With PBEsol, we obtain for Fr2SnCl4 in I4/mmm (on the lattice of Fr2GeCl4) (remark: doubtful) an εs of 15.2.
With r²SCAN, we obtain for KAgF2 in P63/mmc (-1.5% biaxial strain in the (11-20) plane) an εs of 7.4.